## KHoP4O12 (space group C2/c)
r²SCAN results
modulus of rigidity: 33.7 GPa
E-modulus: 78.9 GPa
Poisson's ratio (μ): 0.17
density: 3.71 g/cc
B: 38.2 GPa
universal anisotropy index (5G_V/GR + KV/KR − 6): 0.50

## PrNi5Sn (space group P63/mmc)
r²SCAN results
density of states at the Fermi level: 0.67 per eV per atom